First-principles data

We ran r²SCAN+rVV10 on the etch step (*O)3SiBr + HF(g) + H2O(g) → (*O)3SiF + HBr(g) + H2O(g) (HF replacing Br, with H2O as the proton's relay) on α-cristobalite SiO2(101) with 4.9 single silanols per nm² (1.63 nm² cell) and found that its d(Si–F) of the new bond in the product is 1.58 Å.

When the etch step (*Ge)(*Si)(*SiH)SiF + HF(g) → (*Si)(*SiH)SiF2 + *GeH (HF breaking the Si-Ge back bond; Ge in place of one of the site's Si neighbours) on (2×1)-reconstructed Si(100) carrying one H on every dimer atom (1.18 nm² surface cell) is calculated with r²SCAN+rVV10, the bond length of the newly formed Si–F bond in the product state is 1.60 Å and the bond length of the newly formed Ge–H bond in the product state is 1.54 Å.